DFT results

| Formula | Space group | Case | Method | Average volume per atom [A^3/atom] |
|---|---|---|---|---|
| MoCo | P4/mmm | +1% (001) biaxial strain | DFT (LDA) | 12 |
| Ti2SnN | P63/mmc | - | DFT (LDA) | 14 |
| Sc6OsRu3Au2 | I4mm | - | PET-OMAD-S (machine-learned potential) | 17 |
| ordered Mo0.25W0.75O3 | P1 | - | DFT-r2SCAN | 13 |